Computed values

compound, system, theory, remark, thermodynamic threshold energy at 0 K [eV]
gas-phase dissociative ionization e⁻ + SeH(vinyl) → SeH⁺ + C2H3 + 2 e⁻, -, CCSD(T)//ωB97X-D3(BJ), not checked against measurements, 12.82
dipolar dissociation (DD) channel e⁻ + C2H5F → H⁻ + [CH3CHF]⁺ + e⁻ (gas phase), parent molecule: fluoroethane, B2GP-PLYP-D3(BJ)//ωB97X-D3(BJ), not checked against measurements, 11.46
gas-phase dissociative ionization e⁻ + MgHEt → MgEt⁺ + H + 2 e⁻, -, PBE0-D3(BJ)//ωB97X-D3(BJ), not checked against measurements, 9.23
Cl⁻ production by DEA to gas-phase ZrCl4(C2H4) with ZrCl3(C2H4) as the neutral fragment, -, PBE0-D3(BJ)//ωB97X-D3(BJ), not checked against measurements, 0.35
the gas-phase ion-pair formation e⁻ + CF2I2 → CF2I⁺ + I⁻ + e⁻, -, CCSD(T)//ωB97X-D3(BJ), not checked against measurements, 7.11
the gas-phase dissociative electron attachment e⁻ + CCl3O → COCl2⁻ + Cl, parent molecule: trichloromethoxy radical, ωB97M-V//ωB97X-D3(BJ), not checked against measurements, -1.83
the gas-phase dissociative electron attachment e⁻ + SiCl(NH2)3 → Si(NH2)3⁻ + Cl, -, B2GP-PLYP-D3(BJ)//ωB97X-D3(BJ), not checked against measurements, 4.39
gas-phase dissociative ionization e⁻ + GaMe2(vinyl) → GaMe(vinyl) + CH3⁺ + 2 e⁻, -, CCSD(T)//ωB97X-D3(BJ), not checked against measurements, 13.11